| compound | case | functional | remark | length of the O–C bond [Å] | O–Al bond length to the surface [Å] | d(H···A) of the H-bond accepted from O [Å] | height h above the top non-H atom of the adsorbate-free slab [Å] |
|---|---|---|---|---|---|---|---|
| pristine (1-102) facet of α-phase Al2O3 | O atom (bonded to C, and to Al of the surface; accepting an H bond from O) of intact adsorbed acetylacetone (enol), coverage 0.82 per nm² | r2SCAN+rVV10 | at best metastable, as a reacted form is lower | 1.26 | 1.90 | 1.68 | 1.5 |